Simulation summary

Formula; Space group; Functional; Atomic volume [Å3/atom]
CuAuO4Se; P-1; r2SCAN+rVV10; 14.4
CoFe3N; P4/mmm; r²SCAN; 10.7
ScB3S6; P321; r2SCAN+rVV10; 22.5
ZnAuTi2Sb3; Cm; r²SCAN; 20.4